Simulation summary

With HSE06+BSE, we obtain for rhombohedral Ba1 H6 Pd1 in R-3m, no. 166 a refractive index at 589 nm with excitons of 2.568.

With GGA-PBEsol, we obtain for spinel Si3N4 (+0.8% uniaxial strain along [001]) an energy relative to the unstrained cell of 0.700 meV/atom and a uniaxial stress, positive in tension of 3.439 GPa.

Calculations on trigonal Al1 As1 In2 Sb2 in P3m1, no. 156 (+2% biaxial strain in the (0001) plane, other dimensions held) with r²SCAN yield a mean distance to the nearest neighbour of 2.696 Å, a shortest distance from In to its first shell of neighbours of 2.668 Å and a longest distance from In to its first shell of neighbours of 2.860 Å.

Calculations on Si2GeSn in P3m1 (-2% biaxial strain in the (10-10) plane) with WC yield a calculated band gap of 0.00 eV.